First-principles data

compound; symmetry; method; remark; enthalpy of formation [eV atom⁻¹]
TiNb2Ga; P4/mmm; HSE06; doubtful: it includes the strain energy of another functional's geometry; -0.29
Pb3Sn2S5; Immm; r²SCAN+rVV10; doubtful: it includes the strain energy of another functional's geometry; -0.62
Ti₂SiO; R3m; MACE-MPA-0 (machine-learned potential); doubtful: it relaxed to a cell whose proportions differ from the given one's by over 8%; -1.45
PdRb₂TeSe; Imm2; PET-OMat-S (machine-learned potential); -; -0.85
Nb3WB4; Cm; optB88-vdW; doubtful: it includes the strain energy of another functional's geometry; -0.67
rocksaline MoMgN₂; -; r2SCAN; -; -1.07
BaCuP; P-6m2; PET-OMAD-S (machine-learned potential); -; -0.75
Zn₂SeCl₂; P3̄m1; LDA; -; -0.94
In₂AgIr; Pmmm; BLYP; doubtful: it includes the strain energy of another functional's geometry; 0.19
Al₃In₃As₂Sb₄; P3m1; optB86b-vdW; -; -0.14
Bi₂Pb₃S₆; R3̄m; SCAN+rVV10; -; -0.50
TaHfCSb; P6̄m2; r2SCAN; -; -0.63